{"formula": "(001) monoclinic Ag2In2Te3S surface", "sg": "C2", "xc": "r2SCAN+rVV10", "surface energy [J/m^2]": 0.43}
{"formula": "(121) orthorhombic Sc2NbC3 surface", "sg": "Immm", "xc": "r2SCAN", "surface energy [J/m^2]": 1.68}
{"formula": "(111) monoclinic Cu2ZnSnO4 surface", "sg": "C2/m", "xc": "r2SCAN", "surface energy [J/m^2]": 0.78}
{"formula": "(111) orthorhombic CoBO3 surface", "sg": "Ama2", "xc": "r2SCAN", "remark": "may be polar", "surface energy [J/m^2]": 0.93}
{"formula": "BaInSbF", "sg": "P4/nmm", "case": "(112) surface", "xc": "r2SCAN+rVV10", "surface energy [J/m^2]": 0.35}
{"formula": "CaNiCo2O6", "sg": "P-31m", "case": "(10-12) surface, no spin", "xc": "r2SCAN+rVV10", "remark": "may be polar", "surface energy [J/m^2]": 1.80}
{"formula": "BeAl2GeN4", "sg": "I-42m", "case": "(213) surface", "xc": "r2SCAN", "remark": "may be polar", "surface energy [J/m^2]": 3.05}
{"formula": "(010) orthorhombic CsTa3O8 surface", "sg": "Cmcm", "xc": "r2SCAN", "surface energy [J/m^2]": 0.28}